Simulation summary

Within PBEsol, a (001)-oriented surface of BPd<sub>2</sub> (space group Pnnm) (6.2 Å slab) is found to have an E<sub>vac</sub> − E<sub>F</sub> of 5.02 eV. Within PBEsol, the (100) surface of Ag4Zn5 (space group I4/mmm) (8.2 Å film) is found to have an E<sub>vac</sub> − E<sub>F</sub> of 4.22 eV. Within r2SCAN+SOC, a (100)-oriented surface of CuPd<sub>2</sub>Zr (space group Pmmn) (6.8 Å slab) is found to have an E<sub>vac</sub> − E<sub>F</sub> of 4.20 eV. The (100) surface of AlB2P2As (space group I-4m2) (6.9 Å film) was studied in PBEsol, where its E<sub>vac</sub> − E<sub>F</sub> equals 5.01 eV. Within r2SCAN+rVV10, a 2D slab of ordered Hf<sub>0.5</sub>Zr<sub>0.5</sub>STe (space group P2/m) (2L) is found to have an E<sub>vac</sub> − E<sub>F</sub> of 5.14 eV. The (010) surface of In2B2As3Sb (space group Cm) (5.6 Å film) was studied in r²SCAN, where its E<sub>vac</sub> − E<sub>F</sub> equals 4.92 eV. A (100)-oriented surface of Ag<sub>2</sub>BaBi<sub>2</sub> (space group P4/nmm) (9.9 Å slab) was studied in r²SCAN, where its E<sub>vac</sub> − E<sub>F</sub> equals 3.88 eV. A (10-11)-oriented surface of yttrium disilicide (space group P6/mmm) (13.1 Å slab) was studied in r2SCAN+SOC, where its E<sub>vac</sub> − E<sub>F</sub> equals 4.05 eV. Measurements on YSi2 (phase not stated) find a work function of 3.48 eV (thermionic emission). A (001)-oriented surface of AgAl<sub>6</sub> (space group I4/mmm) (13.7 Å slab) was studied in TASK, where its E<sub>vac</sub> − E<sub>F</sub> equals 4.34 eV. Within LDA, a (10-10)-oriented surface of Al<sub>5</sub>Si (space group P-62m) (8.4 Å slab) is found to have an E<sub>vac</sub> − E<sub>F</sub> of 4.30 eV. Within HSE06, a (010)-oriented surface of Co<sub>2</sub>La<sub>3</sub>Ni<sub>4</sub> (space group C2/m) (4.0 Å slab) is found to have an E<sub>vac</sub> − E<sub>F</sub> of 3.06 eV. The (001) surface of Hf5C4N (space group I4/m) (6.9 Å film) was studied in PBEsol, where its E<sub>vac</sub> − E<sub>F</sub> equals 3.45 eV.